Simulation summary

## Br₂Li₅N (Immm), +3% isotropic strain within the (001) plane
MACE-MPA-0 (machine-learned potential) results
volume: 18.1 Å³ per atom

## paraelectric thiourea (CH₄N₂S), under uniaxial strain of +2.4% in the [001] direction
PET-MAD-S 1.6+D3(BJ) (machine-learned potential) results
energy relative to the unstrained cell: 0.287 meV/atom
uniaxial stress, positive in tension: 0.325 GPa

## thallium pentasulfide (Tl₂S₅) (C2/m), in the unit cell of Tl₂Se₅
r2SCAN results
mean distance to the nearest neighbour: 2.426 Å
mean distance from the S site to its first shell of neighbours: 2.366 Å

## Ge₃Nb₂Zr₂ (C2/m), +0.75% isotropic strain within the (001) plane
LDA results
density of states within about 0.2 eV of the Fermi level: 0.447 states/eV per atom

## Ga₂MgN₄Si (Pmm2)
PBEsol results
volume: 11.1 Å³ per atom

## Ag2MnSO6 (R3)
r2SCAN results
electron effective mass: 0.61 electron masses

## As₆BiNa₃Se₁₂ (P3̄)
HSE06 results
density: 4.416 g/cm³
mean distance to the nearest neighbour: 2.501 Å
lattice constant a: 9.797 Å
lattice constant c: 7.579 Å
mean distance from the Na site to its first shell of neighbours: 3.553 Å

## GeHfO₈Zn₄ (C2/m)
PBEsol results
calculated band gap: 1.44 eV